VPtNi intermetallic [Imm2, #44], (010) surface plane, 11.0 Å film
functional: PW91
remark: doubtful: it includes the strain energy of another functional's geometry
surface energy γ: 2.7 J m-2

1T-hafnium disulfide [P-3m1, #164], freestanding sheet, 1 layer
functional: rev-vdW-DF2
cleavage energy: 0.4 J m-2

ordered Sc0.5Al0.5N [R3m, #160], (11-20) surface plane, 8.2 Å film
functional: BLYP
VBM depth below vacuum: 3.9 eV

ordered PbS0.25Se0.75 [P4/mmm, #123], neutral sulfur vacancy defect, 32-atom cell, from the pure elements
functional: r2SCAN meta-GGA
ΔE_f: 2.5 eV